DFT results

crystal & space group & method & result \\
\hline
Ag2RhCu & P4mm & PET-OMat-S (machine-learned potential) & B_0 126 GPa \\
MnRu2Sn & No. 123 & DFT (r2SCAN) & cell volume per atom 15.0 Å3/atom \\